According to HSE06-D3(BJ)//r2SCAN+rVV10, the reaction O-[C5H13O2Si]* + HfCl4 → O-HfCl3* + [C5H13O2Si]Cl* at a full inhibitor layer of trimethoxy(propyl)silane (bound by Si(nPr)(OMe)3 + H* → SiC5H13O2* + CH4O; 2.0 per nm²), less one molecule per cell, on amorphous TiO2 with 4.1×10¹⁴ OH/cm² (cell footprint 1.46 nm²) (remark: not checked against measurements; one patch of a glass that a learned potential made; other bonds change too) has a reaction energy (from the separated reactants to the adsorbed products) of -0.87 eV. According to DD-r2SCAN, Vac_O in A-type lanthanum oxide (6-fold La-coordinated O site, mean distance 2.73 Å, total magnetic moment 1 μB for q = +1 and 0 μB for q = 0) (remark: such values missed their lab check) has a relaxation energy (charge +1, from the geometry of charge 0) of 0.66 eV, a Huang Rhys factor (charge +1, from the geometry of charge 0) of 18, an effective phonon energy (charge +1, along the +1/0 configuration coordinate) of 26 meV, a relaxation energy (charge 0, from the geometry of charge +1) of 0.66 eV, a Huang Rhys factor (charge 0, from the geometry of charge +1) of 18 and an effective phonon energy (charge 0, along the +1/0 configuration coordinate) of 26 meV. At the r2SCAN on r2SCAN+rVV10 geometries level, a Cl atom (in BCl2; bonded to B, and to Ru of the surface) of reacted BCl3 (split into BCl2 (on O and Ru) and Cl (on Ru)) on Ru(0001), with a quarter layer of O in hcp hollows (2×2) (coverage 0.99 per nm²) (remark: other products may be lower) shows a Bader charge of Cl (ground state) of -0.62 e, a Bader charge of Cl (with the core hole, counting its charge) of -0.05 e and an adsorbate's gain of Bader electrons with the core hole (which overstates the charge transfer) of 0.47. At the transition-state theory on RPBE with PBEsol's prefactor level, a single Cu adatom on Rh(111) with a quarter monolayer of N (remark: not checked against measurements; the added element's arrangement is assumed) shows a rate per path of hopping in the easiest direction (25 °C) of 1.1e+10 s⁻¹, a rate per path of hopping in the easiest direction (100 °C) of 3.4e+10 s⁻¹ and a rate per path of hopping in the easiest direction (250 °C) of 1.2e+11 s⁻¹. According to PW6B95-D3(BJ)//ωB97X-D3(BJ), the gas-phase oxidative addition of H2O to W(CO)5 to form WH(OH)(CO)5 (remark: the same calculation in ωB97M-V missed its lab check on activation energies) has an activation enthalpy at 298 K (from separated reactants, singlet path) of 87.7 kJ/mol. At the transition-state theory on rev-vdW-DF2//r2SCAN+rVV10 level, the reaction O-Hf(MeCp)2(OMe)* + O3 → O-Hf(MeCp)(OMe)(MeCpO3)* (oxidant's insertion; following O-H* + Hf(MeCp)2Me(OMe) → O-Hf(MeCp)2(OMe)* + CH4; the grafted Hf is bonded to one O of the surface) on α-cristobalite SiO2(101) with 4.9 Q3 silanols (single Si-OH) per nm² (cell cross-section 1.63 nm² parallel to the surface) (remark: not checked against measurements; one determinant describes ozone poorly) shows a log10 of the rate constant of crossing the barrier in s⁻¹ (from an intermediate, 100 °C) of 11.1, a log10 of the rate constant of crossing the barrier in s⁻¹ (from an intermediate, 200 °C) of 11.4, a log10 of the rate constant of crossing the barrier in s⁻¹ (from an intermediate, 300 °C) of 11.7 and a log10 of the rate constant of crossing the barrier in s⁻¹ (from an intermediate, 400 °C) of 11.8. According to DFT-PBEsol, polar orthorhombic (Pca21) Hf0.5Zr0.5O2 with Sc on 6.25% of the cation sites and F on 3.12% of the anion sites (stress-free, single Hf15Zr15Sc2O62F2 special quasirandom structure, lowest-barrier path found without constraints for polarization reversal in 32 formula units) (remark: not checked against measurements) has a switching barrier of 49.4 meV per formula unit. According to DFT-r2SCAN, an O atom (bonded to 3 In; 2.06 Å from the defect) at interstitial H (charge +1; as a hydroxyl; nearest metals Zn at 2.5 Å, In at 2.6 Å, In at 2.7 Å, In at 2.9 Å and In at 3.2 Å) in amorphous InGaZnO_x (In/Ga/Zn molar ratio 2/1/1) (remark: such values missed their lab check; a learned potential made the glass) has a quadrupole coupling C_Q of ¹⁷O of 3.76 MHz and a field-gradient asymmetry η of 0.53. At the PW6B95-D3(BJ)//ωB97X-D3(BJ) level, gas-phase silyl group transfer between RhCl(PF3)2 and SiH2Cl2 producing Rh(SiHCl2)(PF3)2 and HCl (remark: not checked against measurements) shows a transition-state enthalpy at 298 K (relative to the separated reactants, singlet path, step 1 of 2) of -82.5 kJ/mol. According to scalar-relativistic LDA, a pair of neutral Si and Bi atoms in vacuum (lowest potential curve found, separated-atom asymptote set to zero) (remark: not checked against measurements) has an interaction energy (0.6 Å apart) of 973.4 eV, an interaction energy (0.7 Å apart) of 588.3 eV, an interaction energy (0.8 Å apart) of 360.4 eV and an interaction energy (0.9 Å apart) of 223.4 eV. At the r2SCAN+rVV10//rev-vdW-DF2 level, splitting of chemisorbed SiH2Cl2 into adsorbed SiH2Cl and a chlorine adatom on Si-terminated WSi2(112) with the tetragonal structure (remark: not checked against measurements) shows a reaction energy (each species adsorbed separately) of -1.41 eV. At the r2SCAN on HSE06 geometries level, the (Zn_Si–N_Si) defect complex in diamond cubic silicon in Fd-3m, cubic (charge 0, spin 1/2, about Cs symmetry, nucleus: Si with 4 Si at 2.36 to 2.38 Å, 2.36 Å from the atom with the most spin, mean of 2 alike) shows a net spin on the atom (in its Voronoi cell) of 0.040 electrons. According to DFT-r2SCAN, Ni2CaSi in P6_3/mmc, hexagonal (remark: not checked against measurements) has a share of the projected density of states at the Fermi level (Si s orbitals) of 1 %, a share of the projected density of states at the Fermi level (Si p orbitals) of 22 % and a share of the projected density of states at the Fermi level (Si d orbitals) of 1 %. At the r2SCAN on HSE06 geometries level, Ge_N in β-silicon nitride (charge 0, spin 1/2, on the N site with 3 Si at a mean 1.73 Å, about C3h symmetry, nucleus: N with 3 Si at 1.76 Å, 2.84 Å from the atom with the most spin, mean of 2 alike) (remark: this charge is never the stable one) shows a quadrupole coupling eQVzz/h of ¹⁴N of -2.27 MHz and a net spin on the atom (in its Voronoi cell) of 0.102 electrons. At the ωB97M-V//ωB97X-D3(BJ) level, the exit-channel complex of the gas-phase Nb(CH3)3Cl2 + Al(CH3)3 → Nb(CH3)4Cl + Al(CH3)2Cl ligand exchange (total electron spin 0) (remark: not checked against measurements) shows an enthalpy at 298 K relative to the separated reactants of -75.5 kJ/mol. According to r2SCAN+rVV10, a t-HfO2 (101) slab in vacuum (P42/nmc, 6 cation layers) (indexed on a 3.6 × 3.6 × 5.2 Å cell, bare, doped with 2 N for O and 1 O vacancy per 45 Å² cell, dopants in the second cation layer) (remark: not checked against measurements; the doped film is only metastable) has a mean number of cations bound to N of 4, a mean bond length of N of 2.170 Å, a mean Bader charge of N of -1.71 e, a shortest distance from N to N of 3.38 Å, a shortest distance from N to O vacancy of 2.32 Å and a mean change in the bond vectors far from the dopants of 0.01 Å. At the ωB97X-D3(BJ) level, gaseous SnOCl2 (name: dichlorooxotin) shows a Hirshfeld charge on the Sn atom of 0.72 e, a Hirshfeld charge on the O atom of -0.45 e and a Hirshfeld charge on each Cl atom of -0.13 e. According to optB88-vdW//rev-vdW-DF2, IrH(PF3)4 adsorbed on Si-terminated IrSi(011) (axes b < a < c) precovered with 5.1 Cl per nm² (1.57 nm² cell) (remark: the same calculation in rev-vdW-DF2 missed its lab check on clean surfaces; it binds differently on the clean surface) has a change in adsorption energy from the clean surface (positive if weaker) of 0.57 eV. At the DFT-HSE06 level, polar orthorhombic (Pca21) Hf0.5Zr0.5O2 with La on 6.25% of the cation sites, Sc on 6.25% of the cation sites and compensating vacancies on 3.12% of the O sites (stress-free, one quasi-random Hf14Zr14La2Sc2O62 cell) (remark: not checked against measurements; the polar phase is strongly distorted) shows a lattice constant a of 5.248 Å, a lattice constant b of 5.085 Å and a lattice constant c of 5.132 Å. At the binary-encounter-Bethe (BEB) theory on Hartree-Fock orbitals with an ωB97M-V threshold level, gaseous MoH(CO)5 (name: pentacarbonylhydridomolybdenum) (remark: not checked against measurements; its ionization threshold is unsure; Hartree-Fock's electronic state may differ from DFT's) shows an electron-impact ionization rate coefficient (Maxwellian electrons, kT = 2 eV) of 5.3e-16 m³/s, an electron-impact ionization rate coefficient (Maxwellian electrons, kT = 3 eV) of 3.5e-15 m³/s, an electron-impact ionization rate coefficient (Maxwellian electrons, kT = 5 eV) of 2e-14 m³/s and an electron-impact ionization rate coefficient (Maxwellian electrons, kT = 10 eV) of 1e-13 m³/s. At the B3LYP-D4/C-PCM level, the cleavage of the Si–C bond in Si(OH)3-C(SiH3)3 (model cluster for SiC or SiCO) by aqueous OH⁻ (3 additional explicit water molecules, 1 M etchant, associative mechanism) (remark: this method missed its lab check) shows a Gibbs energy rise at 25 °C (between the two points that set ωB97M-V's barrier) of 87.3 kJ/mol. According to r2SCAN+rVV10, pseudomorphic platinum on iridium (100) has a biaxial misfit strain (positive if stretched) (against its own fcc (100)) of -2.3 %. At the DFT-PBEsol level, random substitution of silicon by carbon in cobalt monosilicide in P2_13, cubic (3.1 defects per 100 lattice sites, i.e. 6% of the Si sublattice) shows a density of 6.83 g/cm³ and a volume change from the perfect crystal with as many sites (uncertain by 0.5 points or more) of -0.9 %. According to RPBE ΔSCF on r2SCAN+rVV10 geometries, a surface Co atom (bonded to 7 Si, and to Cl of the adsorbate; 0.5 Å below the adsorbate-free surface's top heavy atom; one of 2 alike) beside reacted Cl2 (split into 2 × Cl (on Co and Si)) on clean Si-Co-Si trilayer-terminated CoSi2(111) (coverage = 0.91/nm2) (remark: its lab check passed, but had no case like this; its calibration, in a metal, may not carry over; other products may be lower) has a core-level Co 2p3/2 binding energy (from the Fermi level, calibrated to one measured line) of 778.29 eV.